Calculated properties

We ran RPBE//rev-vdW-DF2 on the decomposition of surface-bound Si$_{2}$H$_{6}$ to surface-bound SiH$_{3}$SiH$_{2}$ and H on Mo(110) with 5.3 coadsorbed Cl atoms per nm² (1.12 nm² cell) (remark: the layer rearranges into a higher form than its reference, and a lower one may exist; an adsorbate has partly split; an adsorbed state may be short-lived; the top lies below the separated reactants or products) and found that its transition-state energy relative to the separately adsorbed products is -0.11 eV.

When the reaction O-[C8H11O2Si]* + Ru(EtCp)2 → O-Ru(EtCp)* + [C8H11O2Si]EtCp (Ru(EtCp)2 = bis(ethylcyclopentadienyl)ruthenium) at a full inhibitor layer of trimethoxy(phenyl)silane (bound by SiPh(OMe)3 + H* → SiC8H11O2* + CH4O; 2.1 per nm²), less one molecule per cell, on amorphous SiO2 with 4.1 OH per nm² (1.45 nm² cell) is calculated with HSE06-D3(BJ)//r²SCAN+rVV10 (remark: not checked against measurements; a higher saddle may lie on the way; from a constrained structure, not a true saddle; one patch of a glass that a learned potential made; the reference layer relaxed to a lower form; the slab has a lower form), the transition-state energy relative to the separated reactants is 4.01 eV and the E$_{TS}$ − E$_{IS}$, with the adsorbed state as initial state (IS) is 5.06 eV.

When the gas-phase reaction Co(Me-amd)2 → CoH(Me-amd) + CH3NC(CH3)NCH2 (Me-amd: N,N'-dimethylacetamidinate) is calculated with ωB97M-V//PBE0-D3(BJ) (remark: not checked against measurements; a ground state's spin is unsure), the enthalpy change for the reaction at 298 K is 261.0 kJ/mol.

When the reaction Hf(MeCp)2Me(OMe) → C14H19HfO* + H* (by C-H scission; Hf(MeCp)2Me(OMe) = methoxo(methyl)bis(methylcyclopentadienyl)hafnium) at a full inhibitor layer of acetic acid (bound by AcOH → C2H3O2* + ½ H2; 7.6 per nm²), less one molecule per cell, on bare (0001) face of ruthenium (1.57 nm² cell, gas at 10 Pa) is calculated with transition-state theory on optB88-vdW//r²SCAN+rVV10 (remark: not checked against measurements; with estimated vibrations), the Arrhenius activation energy E$_{a}$ with the adsorbed state as initial state, T = 250 °C is 1.82 eV, the log10[k(250 °C)/s⁻¹] for the adsorbed precursor state reacting is -7.0 and the log10 of the reactive sticking probability at 250 °C is -19.0.

We ran PBEsol on r²SCAN+rVV10 geometries on the 6-cation-layer brookite TiO$_{2}$(010) slab in vacuum (indexed on a 9.2 × 5.4 × 5.1 Å cell, bare) (remark: not checked against measurements; these methods wrongly put other TiO2 phases below rutile) and found that its total energy minus that of the bulk rutile (P42/mnm) phase is 190.1 meV per cation and its energy of the parent bulk crystal relative to bulk rutile (P42/mnm) is -41.9 meV per cation.

We ran harmonic transition-state theory on r²SCAN+rVV10//rev-vdW-DF2 on the decomposition of CHOH* into CH* + OH* on the Si-terminated (021) facet of TiSi$_{2}$ in the C49 structure (cell axes a < c < b) (remark: the same calculation in rev-vdW-DF2 missed its lab check on barriers) and found that its log10(k$_{f}$/s⁻¹) at 200 °C is 6.5, its log10(k$_{f}$/s⁻¹) at 300 °C is 7.7, its log10(k$_{f}$/s⁻¹) at 400 °C is 8.5 and its log10(k$_{rev}$/s⁻¹) at 300 °C, per site at unit coverages is -14.3.

When one NH$_{3}$ molecule on free-standing graphene with a single-ring six-atom vacancy cluster edged by 6 C-H groups (one H per rim carbon) is calculated with HSE06-D3(BJ) on r²SCAN+rVV10 geometries (remark: r2SCAN+rVV10 missed its lab check on the few such cases measured), the adsorption energy E$_{ads}$ in the physisorbed state (negative when bound) is -0.390 eV.

We ran r2SCAN on an O atom (neighbours Ga at 1.85 Å (which has 4 O), Ga at 1.99 Å (5 O), In at 2.15 Å (6 O); 2.32 Å from the defect) at interstitial H (charge -1; as H on metal; nearest metals Ga at 1.6 Å, Ga at 2.0 Å, Ga at 2.4 Å, In at 3.1 Å and Ga at 3.2 Å) in amorphous In-Ga oxide (In:Ga = 1:5) (remark: not checked against measurements; a learned potential made the glass; usually not the lowest form at this charge; without the cell's charged background, about 0.2 eV higher per unit of positive charge; with the core hole its sign may differ) and found that its O 1s binding energy shift in the initial-state approximation, relative to the O mean in the pristine film is -1.07 eV and its initial-state oxygen 1s core-electron binding energy minus that of the same atom without the defect is -0.77 eV.

When an isolated In adatom on Cu(100) (unreacted with the surface) is calculated with r²SCAN+rVV10 (remark: this method missed its lab check), the E$_{bind}$ vs. free atom (> 0 if bound) is 3.13 eV.

We ran a collision-limit estimate on r²SCAN-D4//PBE0-D3(BJ) on the gas-phase reaction MoOBr4 → MoBr4 + O (remark: not checked against measurements) and found that its maximum possible log10 k∞ at 200 °C, k∞ in s⁻¹ is -35.2, its maximum possible log10 k∞ at 300 °C, k∞ in s⁻¹ is -26.1 and its maximum possible log10 k∞ at 400 °C, k∞ in s⁻¹ is -19.7.

When an O atom (bonded to 2 Ga and 2 Zn; to 1 Ga and 3 Zn without the defect; 1.65 Å from the defect) at an O vacancy holding one H (charge -1; as H on metal; the missing O was bonded to 1 Ga and 3 Zn; nearest metals Ga at 1.6 Å, Zn at 1.6 Å, Ga at 2.0 Å, Ga at 3.2 Å and Ga at 3.3 Å) in amorphous In-Ga-Zn oxide (In:Ga:Zn = 1:3:2) is calculated with r2SCAN (remark: such values missed their lab check; a learned potential made the glass; it may ionize in a larger cell; metals trap two of the electrons, and in HSE06 such forms are almost never as stable as charge +1; the sign means little, as η is near 1), the oxygen-17 quadrupolar coupling C_Q is 2.73 MHz and the asymmetry parameter η of the electric field gradient tensor is 0.92.

When a pair of neutral N and Co atoms in vacuum (lowest electronic state found, relative to the separate atoms) is calculated with scalar-relativistic r²SCAN (remark: not checked against measurements; r2SCAN's free Co atom has a configuration that isn't the lowest in CCSD(T)), the interaction energy ΔE$_{int}$ at 1.2 Å is 1.979 eV, the interaction energy ΔE$_{int}$ at 1.3 Å is -0.722 eV and the interaction energy ΔE$_{int}$ at 1.4 Å is -2.305 eV.

When arsenic at the silicon position in 4H-silicon carbide [P6$_{3}$mc] (4H polytype, quasi-cubic (k) Si site, charge +1) is calculated with HSE06, the distance between As and its 4 nearest C neighbours is 1.91 Å and the k$_{stretch}$(As–C) for the 4 nearest C atoms is 11.9 eV/Å².

When an O atom (bonded to 1 In, 1 Ga and 1 Zn; 2.71 Å from the defect) at interstitial H (charge +1; as a hydroxyl; nearest metals Zn at 2.4 Å, Zn at 2.5 Å, Ga at 2.6 Å, In at 2.8 Å and Zn at 2.8 Å) in amorphous phase of InGaZnO$_{4}$ (270 K/ps quench) is calculated with HSE06 on r²SCAN geometries (remark: such values missed their lab check; a learned potential made the glass; includes a lasting rearrangement of the glass), the oxygen-17 quadrupolar coupling C_Q is 4.77 MHz.

When the band of the rock of SiH2 bonded to C and Ge (mixed with the rock of CH3 bonded to Si; one mode per cell) at the reacting site after the step SiH3CH3(g) → SiH2CH3* + H* (at two bonded surface atoms (bare Ge and bare Ge)) on otherwise H-covered Ge(110) (1.4 nm² cell) is calculated with r²SCAN+rVV10 (remark: the product may have lower forms), the harmonic wavenumber is 454 1/cm and the harmonic vibrational frequency upon H-to-D isotopic substitution is 337 1/cm.

When solid Ru(C5H4Me)2 (molecular crystal, space group P21/c, 4 formula units per primitive cell, hypothetical packing copied from the Fe analogue) is calculated with r²SCAN-D4//rev-vdW-DF2 (remark: the same calculation in rev-vdW-DF2 missed its lab check on differences between like compounds), the energy of sublimation in the static-lattice approximation is 85.3 kJ/mol, the enthalpy of sublimation at 298 K is 80.3 kJ/mol and the D4 dispersion correction to the static sublimation energy is 54.5 kJ/mol.

We ran rev-vdW-DF2 on the reaction Co(CH3NC(CH3)NCH2)(Me-amd)* → Co(Me-amd)* + CH3NC(CH3)NCH2* on Co(0001) (Me-amd: N,N'-dimethylacetamidinate) and found that its stretched Co-N bond length in the TS geometry (bond breaking) is 3.36 Å, its transition-state imaginary-mode wavenumber with immobile slab atoms, sign dropped is 69 1/cm, its net atomic Bader charges summed over the adsorbate in the transition state is -1.21 e and its ZPVE correction to the forward barrier height is -0.04 eV.

We ran CCSD(T)//ωB97X-D3(BJ) on gaseous [LiH]2 (name: lithium hydride dimer) (remark: not checked against measurements) and found that its vertical ionization energy is 8.42 eV and its adiabatic IE is 7.13 eV.

When the reaction HCl* + O* → OH* + Cl* on Ni/Si-terminated NiSi(010) (axes b < a < c) is calculated with rev-vdW-DF2 (remark: not checked against measurements), the energy of reaction with all species adsorbed separately is -1.07 eV.

When the reaction WOCl4 → WOCl3* + Cl* on clean (100) surface of TiN (1.16 nm² cell) is calculated with r²SCAN+rVV10, the partial charge of the reacting Ti atom at the transition state from Bader analysis is 1.81 e, the partial charge of the reacting W atom at the transition state from Bader analysis is 1.92 e and the partial charge of the reacting Cl atom at the transition state from Bader analysis is -0.70 e.

When the gas-phase DI channel e⁻ + CoBr(CO)$_{3}$ → 2e⁻ + Co(CO)$_{3}$⁺ + Br is calculated with B2GP-PLYP-D3(BJ)//ωB97X-D3(BJ) (remark: not checked against measurements; a ground state's spin is unsure), the E$_{th}$ (thermochemical, 0 K) is 10.23 eV.

When the gas-phase dissociative electron attachment e⁻ + GaH2(OEt) → GaH(OEt) + H⁻ is calculated with ωB97M-V//ωB97X-D3(BJ) (remark: not checked against measurements), the E$_{th}$ (thermochemical, 0 K) is 2.60 eV.

We ran RPBE-D3//r²SCAN+rVV10 on SiH3(NMe2) adsorbed on Si(100)-(2×1), with one Cl on each dimer atom (coverage 0.85 per nm², intact) (remark: not checked against measurements) and found that its E$_{ads}$ (negative for stable adsorption) is -0.30 eV.

When the gas-phase reaction Si(OMe)3(OEt) → SiH(OMe)3 + MeCHO is calculated with CCSD(T)//PBE0-D3(BJ) (remark: not checked against measurements), the ΔH(298 K) of reaction is 185.9 kJ/mol.

When an atomic hydrogen overlayer on the silicon-terminated (210) face of HfSi (unit cell with b < c < a) (1.07 nm² cell) is calculated with harmonic free energies on r²SCAN+rVV10//rev-vdW-DF2 (remark: not checked against measurements; rough, and ignores reactions), the θ$_{eq}$(200 °C, 10 Pa H$_{2}$) is 0.0 per nm², the θ$_{eq}$(300 °C, 10 Pa H$_{2}$) is 0.0 per nm² and the θ$_{eq}$(400 °C, 10 Pa H$_{2}$) is 0.0 per nm².

When an O vacancy (charge +1; the missing O was bonded to 3 Ga; nearest metals Ga at 1.5 Å, Ga at 1.9 Å, Ga at 2.2 Å, Ga at 3.2 Å and Ga at 3.6 Å) in amorphous Ga-Zn oxide (Ga:Zn = 5:1) is calculated with r2SCAN (remark: not checked against measurements; a learned potential made the glass; this form is never the stable one in HSE06), the standard deviation of the full EPR spectrum due to In, Ga and H hyperfine splittings is 70.4 mT, the standard deviation of the full EPR spectrum due to In, Ga and H hyperfine splittings excluding the largest-contributing nucleus is 37.5 mT and the spin-density participation ratio normalised to a cell of about 170 atoms is 0.046.

We ran LAK + Boltzmann transport with a constant mean free path on NbIr [P4/mmm] (r2SCAN structure) (remark: not checked against measurements; the lattice has imaginary phonons at 295 K in one or more functionals) and found that its orbital contribution to the transverse MR ratio (3-axis avg., B·λ = 100 T·nm) is 0.41 %, its orbital contribution to the transverse MR ratio (3-axis avg., B·λ = 1000 T·nm) is 12 %, its three-axis-averaged longitudinal orbital magnetoresistance at Bλ = 100 T·nm is 0.15 % and its three-axis-averaged longitudinal orbital magnetoresistance at Bλ = 1000 T·nm is 5.7 %.

We ran PBEsol on r²SCAN geometries on a neutral tantalum monovacancy in tantalum hemicarbide (Ta$_{2}$C) [P$\bar{3}$m1] (rich limits set by the pure elements or spontaneous vacancies, ignoring other compounds) (remark: not checked against measurements) and found that its energy of formation at Ta-rich chemical potentials is 5.68 eV and its energy of formation at C-rich chemical potentials is 4.68 eV.

When the decomposition of surface-bound AlHF to surface-bound AlH and fluorine adatom on Rh(111) is calculated with r²SCAN+rVV10//rev-vdW-DF2 (remark: the same calculation in rev-vdW-DF2 missed its lab check; a bond is so stretched that an adsorbate may be little more than its pieces; the slab's lower magnetic state isn't used), the E$_{a}$ from the adsorbed reactant is 2.43 eV.

We ran ωB97M-V/SMD//B3LYP-D4 on the H$_{3}$PO$_{4}$-assisted Si-N hydrolysis step in aqueous etching of SiCN (modeled by the Si(NH$_{2}$)$_{3}$-NHSi(CH$_{3}$)$_{3}$ cluster) (3 further explicit waters, etchant at 1 mol/L, associative path) (remark: this method missed its lab check; the vibrations don't confirm a saddle) and found that its Gibbs free energy of TS5 (H transfer) relative to the separated reactants at 25 °C is -15.7 kJ/mol.

When interstitial P in rutile GeO2 [P42/mnm] is calculated with r2SCAN, the nearest-neighbor P-O distance (charge state +5) is 1.52 Å and the nearest-neighbor P-O distance (charge state +3) is 1.58 Å.

When XeF$_{2}$ adsorbed at the a-Si$_{3}$N$_{4}$ surface with 4.3 nm⁻² NH$_{2}$ and 4.3 nm⁻² NH (coverage 0.86 per nm², intact) is calculated with rev-vdW-DF2//r²SCAN+rVV10 (remark: not checked against measurements; one small patch, and a learned potential made the glass; the surface is metastable, as it has a lower form; at best metastable, as a reacted form is lower in r2SCAN+rVV10), the E$_{ads}$ (negative for stable adsorption) is -0.42 eV.